First-principles data

initially bare β-Si3N4(10-10), then modified (added HF: 6.8 per nm²), recoil ejection of NH3 from the surface, kick along the outward normal to the group NH3 as a whole, which has no covalent bonds to the surface and whose N lies 0.69 Å below the highest atom, 1.32 nm² cell at 0 K, one trajectory after a recoil of 0.4899 eV
functional: r2SCAN molecular dynamics
remark: may be off, as the trajectory didn't conserve energy well
attractive force drawing NH3 back to the surface after 22.3 fs: 0.20 eV/Å
attractive force drawing NH3 back to the surface after 47.8 fs: 0.23 eV/Å